| formula | symmetry | case | method | remark | result |
|---|---|---|---|---|---|
| TiNbMn2 | P4/mmm, tetragonal | - | r²SCAN+rVV10 | - | volume per atom 13.6 Å³/atom |
| Mn2Fe4AlSn5 | Immm, orthorhombic | - | PBEsol+DMFT | - | largest screened d-shell local moment in the paramagnetic phase 2.858 μB; maximum equal-time d-shell moment 3.161 μB |
| Sr4CaO5 | I4/m, tetragonal | - | HSE06 | doubtful | effective mass of electrons 0.52 m_e |
| PdHgF6 | R-3, rhombohedral | same cell size and shape as NiHgF6 | TASK | - | calculated lowest direct bandgap 2.221 eV |